DFT results

optB88-vdW//rev-vdW-DF2 predicts that Rh(hfac)(CO)2* → Rh(hfac)(CO)* + CO* on Rh(111) at 10.2 Si per nm² precoverage (1.57 nm² cell, hfac: hexafluoroacetylacetonate) (remark: the same calculation in rev-vdW-DF2 missed its lab check on clean surfaces' barriers; the barrier may be too high, as the path starts above the reactants' lowest state; it binds differently on the clean surface) has a ΔETS relative to the clean surface (gas-phase reference for both) of 1.12 eV.
r²SCAN+rVV10//rev-vdW-DF2 gives the reaction Mo(CH2CHCH2)Cp(CO)2* → Mo(cyclo[CCHCHCHCH])(CH2CHCH2)(CO)2* + H* on Mo(321) precovered with 10.8 H per nm² (slab cell with a surface area of 1.67 nm²) (remark: the same calculation in rev-vdW-DF2 missed its lab check on clean surfaces' barriers; the barrier may be too high, as the path starts above the reactants' lowest state; the barrier may be too low, as DFT didn't follow the whole path; the clean surface was searched harder than the layer) a ΔETS relative to the clean surface (gas-phase reference for both) of 2.87 eV.
rev-vdW-DF2 gives the reaction Ru(PF3)5* → Ru(PF3)4* + PF3* on Ru(0001) precovered with 1.9 PF3 per nm² (1.59 nm² cell) (remark: this method missed its lab check on clean surfaces' barriers; the saddle is mainly another motion than the bond's breaking; the clean surface's value is doubtful; further bonds break past the saddle) a ΔETS relative to the clean surface (gas-phase reference for both) of -0.20 eV.
RPBE//rev-vdW-DF2 predicts that the splitting of surface-bound CH3CH(CH3)OH into surface-bound CH3C(CH3)OH and one hydrogen adatom on iridium (111) precovered with methylcyclopentadienyl at an areal density of 1.9 nm⁻² (slab cell with a surface area of 1.61 nm²) (remark: it binds differently on the clean surface; the clean surface's cell may differ in width) has a ΔETS relative to the clean surface (gas-phase reference for both) of 0.41 eV.
r²SCAN+rVV10//rev-vdW-DF2 gives the reaction Ti(N(CH3)2)2Cl2* → Ti(N(CH3)2)2Cl* + Cl* on Si-terminated C54-TiSi2(111) precovered with 7.3 CH3 per nm² (slab cell with a surface area of 1.36 nm²) (remark: the same calculation in rev-vdW-DF2 missed its lab check on clean surfaces' barriers; the layer has a lower arrangement that the search missed; the surface itself rearranges; counts from the reactant's rearranged layer; the top may be too high, as its layer is in a higher form than the reactant's; may include a further rebuilding of the surface; it binds differently on the clean surface) a ΔETS relative to the clean surface (gas-phase reference for both) of 2.13 eV.
optB88-vdW//rev-vdW-DF2 predicts that NbCl5(ads) → NbCl4(ads) + Cl(ads) on NbSi2(10-12) (Si termination, Nb precoverage 16.9 nm⁻²) (slab cell with a surface area of 1.53 nm²) (remark: the same calculation in rev-vdW-DF2 missed its lab check on clean surfaces' barriers; the surface itself rearranges; counts from the reactant's rearranged layer; the top may be too high, as its layer is in a higher form than the reactant's; the layer is metastable; only an estimate, as no saddle converged; the clean surface's value is doubtful) has a ΔETS relative to the clean surface (gas-phase reference for both) of -4.45 eV.
r²SCAN+rVV10//rev-vdW-DF2 predicts that the reaction Ru(acac)2(CO)2* → Ru(CH3C(O)CC(CH3)O)(acac)(CO)2* + H* on Al-terminated RuAl(100) precovered with 4.3 C2H5 per nm² (1.61 nm² cell, acac: acetylacetonate) (remark: the same calculation in rev-vdW-DF2 missed its lab check on clean surfaces' barriers; it binds differently on the clean surface) has a ΔETS relative to the clean surface (gas-phase reference for both) of 1.75 eV.
RPBE//rev-vdW-DF2 predicts that the reaction AlH3(N(CH3)3)* → AlH2(N(CH3)3)* + H* on Al-terminated θ-CuAl2(001) precovered with 1.1 iPr-amd per nm² (1.83 nm² cell, iPr-amd: N,N'-diisopropylacetamidinate) (remark: the saddle is mainly another motion than the bond's breaking; the clean surface's cell may differ in width) has a ΔETS relative to the clean surface (gas-phase reference for both) of 0.59 eV.